compound	space group	functional	result
Ca3Ag2Si4	C2/m	r2SCAN	ρλ along the worst axis 52.0 ×10⁻¹⁶ Ω m²
intermetallic TiV3W2	No. 164	r2SCAN	ρλ along the worst axis 28.4 ×10⁻¹⁶ Ω m²
Hf2CAs	No. 194	r2SCAN	ρλ along the worst axis 39.8 ×10⁻¹⁶ Ω m²
Ni5GaTe2 (nickel gallium telluride)	No. 139	r²SCAN+rVV10	ρλ along the worst axis 108 ×10⁻¹⁶ Ω m²
SrRh2Sb2 (strontium rhodium antimonide)	No. 129	r2SCAN	ρλ along the worst axis 59.2 ×10⁻¹⁶ Ω m²
ZrRe2	P63/mmc	r2SCAN	ρλ along the worst axis 12.1 ×10⁻¹⁶ Ω m²
Ti3Zn2Al	P4/mmm	r2SCAN	ρλ along the worst axis 27.1 ×10⁻¹⁶ Ω m²
Hf4C3S	No. 166	r2SCAN	ρλ along the worst axis 63.7 ×10⁻¹⁶ Ω m²
RbZn3C4O12	No. 155	r2SCAN	ρλ along the worst axis 99.5 ×10⁻¹⁶ Ω m²; current spin polarisation P -100 %
MnNi4	I4/m	r2SCAN	ρλ along the worst axis 10.8 ×10⁻¹⁶ Ω m²; current spin polarisation P 79 %
intermetallic Sr6In5Al	No. 65	r2SCAN	ρλ along the worst axis 17.8 ×10⁻¹⁶ Ω m²
intermetallic Zr2RuGa3	No. 194	r2SCAN	ρλ along the worst axis 32.1 ×10⁻¹⁶ Ω m²; current spin polarisation P 23 %
Sc2IrGe2 (scandium iridium germanide)	No. 12	r2SCAN	ρλ along the worst axis 34.8 ×10⁻¹⁶ Ω m²
Y5Rh5Ga	Cmcm	r2SCAN	ρλ along the worst axis 48.9 ×10⁻¹⁶ Ω m²
Sr3ScHf2O9 (strontium scandium hafnium oxide)	No. 164	r2SCAN	ρλ along the worst axis 56.0 ×10⁻¹⁶ Ω m²; current spin polarisation P -99 %
BaRu2Ge2 (barium ruthenium germanide)	No. 70	r2SCAN	ρλ along the worst axis 97.6 ×10⁻¹⁶ Ω m²
TaFeB4 (tantalum iron boride)	No. 191	r2SCAN	ρλ along the worst axis 26.5 ×10⁻¹⁶ Ω m²
Ba2GeBi5	No. 107	r²SCAN+rVV10	ρλ along the worst axis 70.8 ×10⁻¹⁶ Ω m²
Hf4GeAs	No. 124	r2SCAN	ρλ along the worst axis 45.6 ×10⁻¹⁶ Ω m²
intermetallic La6RuAg5	No. 65	r2SCAN	ρλ along the worst axis 18.0 ×10⁻¹⁶ Ω m²
Ba6PI3Br2	No. 12	r²SCAN+rVV10	ρλ along the worst axis 34.8 ×10⁻¹⁶ Ω m²
intermetallic La2Pd4Zn3Sn	No. 115	r2SCAN	ρλ along the worst axis 34.1 ×10⁻¹⁶ Ω m²
ordered LaPd2Ga1.5Al0.5	No. 115	r2SCAN	ρλ along the worst axis 30.9 ×10⁻¹⁶ Ω m²
ordered Zr0.25Ti0.75	No. 25	r2SCAN	ρλ along the worst axis 14.1 ×10⁻¹⁶ Ω m²
intermetallic MgIn2Sn2	No. 127	r2SCAN	ρλ along the worst axis 14.9 ×10⁻¹⁶ Ω m²
Mg2PdZnGa	P21/m	r2SCAN	ρλ along the worst axis 23.1 ×10⁻¹⁶ Ω m²
intermetallic Cu4Zn3Ga	No. 123	r2SCAN	ρλ along the worst axis 9.30 ×10⁻¹⁶ Ω m²
La6Ge2C	P21/c	r2SCAN	ρλ along the worst axis 98.7 ×10⁻¹⁶ Ω m²; current spin polarisation P 51 %
intermetallic Y4ZrRh5	No. 123	r2SCAN	ρλ along the worst axis 19.3 ×10⁻¹⁶ Ω m²
intermetallic Sc4PdAl3	No. 123	r2SCAN	ρλ along the worst axis 37.4 ×10⁻¹⁶ Ω m²
ordered Hf0.5Ti0.5Pd2	No. 12	r2SCAN	ρλ along the worst axis 19.8 ×10⁻¹⁶ Ω m²
SrCaSn6	R-3m	r2SCAN	ρλ along the worst axis 30.1 ×10⁻¹⁶ Ω m²